Calculations on perovskite (SrTiO3)_4 containing 1 substitutional Hf at Ti positions (epitaxial (001) film, -3% in-plane biaxial strain, P4 symmetry) with r2SCAN+rVV10 (remark: not checked against measurements; for one orientation of the dopants) yield an average bond length d_av of Sr of 2.686 angstrom, a shortest Sr–X bond (X = any bonded atom) of 2.525 angstrom, an effective CN of Sr atoms of 10.2, a maximum deviation of strontium from its ideal crystallographic position of 0.12 angstrom, an average bond length d_av of Hf of 2.044 angstrom and a shortest Hf–X bond (X = any bonded atom) of 2.026 angstrom.
With scalar-relativistic ωB97M-V, we obtain for an isolated pair of neutral He and Sb atoms (lowest electronic state found, relative to the separate atoms) (remark: not checked against measurements) a pair interaction energy at an interatomic distance of 0.35 Å of 615.3 eV, a pair interaction energy at an interatomic distance of 0.4 Å of 437.1 eV, a pair interaction energy at an interatomic distance of 0.45 Å of 320.1 eV, a pair interaction energy at an interatomic distance of 0.5 Å of 241.1 eV, a pair interaction energy at an interatomic distance of 0.6 Å of 145.7 eV and a pair interaction energy at an interatomic distance of 0.7 Å of 91.73 eV.